DFT results

crystal  system  functional  remark  result
the reaction CH3C(O)NCH* + O* → CH3C(O)NC* + OH* on Ru(10-15)  -  harmonic transition-state theory on optB88-vdW//rev-vdW-DF2  the same calculation in rev-vdW-DF2 missed its lab check on barriers  200 °C forward rate constant per site at unit coverages, log10(k/s⁻¹) -1.5; 300 °C forward rate constant per site at unit coverages, log10(k/s⁻¹) 1.1; 400 °C forward rate constant per site at unit coverages, log10(k/s⁻¹) 2.9; log₁₀(k_−1/s⁻¹), reverse step, per site with θ = 1 for each reacting adsorbate, T = 300 °C 0.6
reaction Al(acac)(CH3)* → Al(CH3)* + acac* on Mo(321)  acac: acetylacetonate  harmonic transition-state theory on r2SCAN+rVV10//rev-vdW-DF2  the same calculation in rev-vdW-DF2 missed its lab check on barriers  log10(k1/s⁻¹), forward step, T = 200 °C 1.4; log10(k1/s⁻¹), forward step, T = 300 °C 3.5; log10(k1/s⁻¹), forward step, T = 400 °C 4.9; log₁₀(k_−1/s⁻¹), reverse step, per site with θ = 1 for each reacting adsorbate, T = 300 °C 0.7